Simulation summary

AlMgZr2 (space group I4/mmm) was studied in r²SCAN, where its lattice parameter a equals 4.404 Å and its c-axis lattice parameter equals 8.429 Å.

Within r²SCAN, La2Ni4P3 (space group I-4m2) is found to have a lattice parameter a of 3.981 Å and a c-axis lattice parameter of 18.54 Å.

A Cd dopant on a Bi site (6-fold site) in Bi3O7Sb (space group P-1) (1 in 12) was studied in HSE06, where its lattice parameter a equals 6.631 Å, its lattice parameter b equals 6.983 Å, its c-axis lattice parameter equals 7.569 Å, its mean distance between the dopant and its 6 nearest neighbours equals 2.408 Å and its volumetric strain based on volume per atom equals -1.794 %.

Within r²SCAN, a Mn dopant on an Al site (next to 1 C and 3 N) in Al8C3N4 (space group R-3m) (1 in 24) is found to have a lattice parameter a of 3.228 Å, a c-axis lattice parameter of 55.18 Å, a mean distance between the dopant and its 4 nearest neighbours of 2.046 Å and a volumetric strain based on volume per atom of 0.583 %.